Computed values

crystal  symmetry  functional  remark  LiFe6Ge4–LiFe6Si4 mixing energy (R-3m endmembers as reference) [meV atom⁻¹]
LiFe6Si2Ge2  No. 160  LDA  doubtful: it includes the strain energy of another functional's geometry  8.973
LiFe6Si3Ge  No. 160  PW91  doubtful: it includes the strain energy of another functional's geometry  1.361